[RPBE] diffusion of hydrogen along the Σ5 (210)[001] symmetrical tilt grain boundary in body-centered cubic tungsten (remark: the same calculation in r2SCAN missed its lab check): segregation energy referenced to the solute's lowest-energy site in bulk W (negative values favor segregation) = -0.97 eV